Computed values

KAl3(SO4)2(OH)6 (space group R-3m) by r²SCAN → electronic part of the relative permittivity (εel) 2.51, ionic contribution to the dielectric constant 3.07, optical refractive index 1.58, linear birefringence 0.023, below-bandgap Fresnel reflectance 0.051, electronic dipole polarizability 19.5 Å³ per formula unit; vs lab value: size of the birefringence 0.02 (alunite, at 589 nm, uniaxial positive)
marcasite-type ruthenium diphosphide, negative charge carriers (e⁻) by r2SCAN with spin–orbit coupling (remark: The undoped crystal's own electrons and holes change the coefficient by 10 μV/K or more up to 10¹⁸ per cm³ at 600 K and up to 10¹⁹ at 900 K, and the second set's often at heavier doping and lower temperature too. Those values, of which some even have their sign reversed, hang on the gap, and on giving electrons and holes the same relaxation time. r2SCAN usually makes a gap too narrow. HSE06 gives these bands a gap of 1.05 eV) → Seebeck coefficient (1e+18 cm⁻³ doping, 300 K) -528 uV/K, Seebeck coefficient (1e+19 cm⁻³ doping, 300 K) -331 uV/K, Seebeck coefficient (1e+20 cm⁻³ doping, 300 K) -150 uV/K, Seebeck coefficient (1e+21 cm⁻³ doping, 300 K) -41 uV/K
tetragonal MnBaAsF (space group P4/nmm, no. 129), at a temperature of 600 K by r²SCAN → phonon thermal conductivity 2.9 W m⁻¹ K⁻¹, κ_lat without phonon-isotope scattering 2.9 W m⁻¹ K⁻¹, lattice thermal conductivity at a grain size of 100 nm 2.2 W m⁻¹ K⁻¹, lattice thermal diffusivity 1.6 mm²/s, constant-volume heat capacity 1.87 MJ/(m³ K), heat-capacity-weighted mean anharmonic linewidth relative to frequency (%) 2.9
orthorhombic CaAlO₄B (space group Ccc2, no. 37), at a temperature of 600 K by r²SCAN → 50% thermal conductivity accumulation frequency at 100 nm grain size 75 1/cm, 90% thermal conductivity accumulation frequency at 100 nm grain size 569 1/cm
monoclinic rubidium tetraiodozincate (space group P2₁/m, no. 11), mobile holes (h⁺) by HSE06 with spin–orbit coupling → Seebeck coefficient (1e+18 cm⁻³ doping, 600 K) 635 uV/K, Seebeck coefficient (1e+19 cm⁻³ doping, 600 K) 438 uV/K, Seebeck coefficient (1e+20 cm⁻³ doping, 600 K) 248 uV/K, Seebeck coefficient (1e+21 cm⁻³ doping, 600 K) 95 uV/K
orthorhombic AuLaS₂ (space group Pnnm, no. 58) by r2SCAN+rVV10 → mean atomic volume 25.2 Å³/atom
rhombohedral VCu₃SeS₃ (space group R3m, no. 160) by r²SCAN → electron Fröhlich coupling constant 0.178, Eb (electron polaron) 7.3 meV, e⁻ polaron eff. mass 1.9 m_e, Fröhlich polaron coupling constant for holes 0.116, binding energy of the hole polaron 4.8 meV, effective mass of the hole polaron 0.81 m_e
MgMnO3 (space group Pnma), at 600 K by r2SCAN+U → phonon thermal conductivity 3.9 W m⁻¹ K⁻¹, κ_lat without phonon-isotope scattering 3.9 W m⁻¹ K⁻¹, lattice thermal conductivity at a grain size of 100 nm 3.4 W m⁻¹ K⁻¹, lattice thermal diffusivity 0.94 mm²/s, constant-volume heat capacity 4.16 MJ/(m³ K), heat-capacity-weighted mean anharmonic linewidth relative to frequency (%) 5.1
rutile manganese(IV) oxide by r2SCAN+U and HSE06 → electronic part of the relative permittivity (εel) 8.50, ionic contribution to the dielectric constant 13.4, optical refractive index 2.92, linear birefringence 0.204, below-bandgap Fresnel reflectance 0.239, electronic dipole polarizability 4.73 Å³ per formula unit; vs lab value: refractive index 2.4 (pyrolusite, at 589 nm)
CaSc2O4 (space group Cmcm), electrons by HSE06 with spin–orbit coupling → Seebeck coefficient (1e+18 cm⁻³ doping, 600 K) -573 uV/K, Seebeck coefficient (1e+19 cm⁻³ doping, 600 K) -376 uV/K, Seebeck coefficient (1e+20 cm⁻³ doping, 600 K) -188 uV/K, Seebeck coefficient (1e+21 cm⁻³ doping, 600 K) -60 uV/K
tetragonal WCuBa₂O₆ (space group I4/mmm, no. 139) by r2SCAN and HSE06 → wavenumber of the highest-lying longitudinal polar phonon 745 1/cm
orthorhombic HfEuS₃ (space group Pnma, no. 62), at a temperature of 300 K by r²SCAN → phonon frequency at which cumulative κ_lat reaches 50% of the total 45 1/cm, phonon frequency at which cumulative κ_lat reaches 90% of the total 121 1/cm
orthorhombic TiHf₂N (space group Immm, no. 71) by r²SCAN → electron-phonon resistivity at 300 K 28.0 μΩ cm
antifluorite Rb2O (space group Fm-3m) by r2SCAN+rVV10 → mean Rb on-site force constant 48 N/m, mean O on-site force constant 44 N/m
monoclinic TlLiHPO₃ (space group C2, no. 5), mobile holes (h⁺) by r2SCAN with spin–orbit coupling → Seebeck coefficient (1e+18 cm⁻³ doping, 600 K) 797 uV/K, Seebeck coefficient (1e+19 cm⁻³ doping, 600 K) 598 uV/K, Seebeck coefficient (1e+20 cm⁻³ doping, 600 K) 400 uV/K, Seebeck coefficient (1e+21 cm⁻³ doping, 600 K) 202 uV/K
1T-tantalum carbosulfide by r2SCAN+rVV10 → average linear TEC at T = 100 K 4.2 ppm/K, average linear TEC at T = 200 K 6.3 ppm/K, average linear TEC at T = 300 K 7.3 ppm/K, average linear TEC at T = 400 K 7.7 ppm/K, average linear TEC at T = 500 K 8.0 ppm/K, average linear TEC at T = 700 K 8.2 ppm/K